DFT results

Formula	Symmetry	Method	Remark	Formation energy [eV/atom]
Nb6IrPd	I4/mmm, No. 139	PET-OMat-S (machine-learned potential)	-	-0.19
BaMoSbO6	P312, No. 149	HSE06	-	-2.01
Hf3S4Se2	P3m1, No. 156	rev-vdW-DF2	doubtful: it includes the strain energy of another functional's geometry	-1.64
SnBi4S7	P-3m1, No. 164	r2SCAN+SOC	doubtful: it includes the strain energy of another functional's geometry	-0.31
MoAlSb	I4mm, No. 107	TM	-	-0.27
LaNi3Si	P4mm	revTPSS	doubtful: it includes the strain energy of another functional's geometry	-0.50
Pt5Au4	I4/mmm, No. 139	HSE06	-	0.04
half-Heusler ZrPtSn	-	MS1	-	-1.21
B5NAs4	Imm2, No. 44	PET-OMat-S (machine-learned potential)	-	0.05
PtTiTe3S	P3m1, No. 156	HSE06+D3(BJ)	-	-0.76
Mo2Ni	I4/mcm, No. 140	rVV10	-	0.07
AlScIrPt	F-43m, No. 216	PBEsol	-	-1.00